According to r2SCAN meta-GGA, an O atom (bonded to 1 In, 1 Ga and 1 Zn; 2.89 Å from the defect) at an O vacancy (charge 0; the missing O was bonded to 1 In and 3 Zn; nearest metals Zn at 1.5 Å, Zn at 1.6 Å, Zn at 1.6 Å, In at 2.4 Å and Zn at 3.6 Å) in amorphous In-Ga-Zn-O (In:Ga:Zn = 1:1:4) (remark: not checked against measurements; a learned potential made the glass; with the core hole its sign may differ) has an O 1s BE shift (initial state only) vs. mean O BE of the defect-free film of -0.40 eV and an O 1s BE shift (initial state only, same atom, defective minus pristine) of 0.06 eV.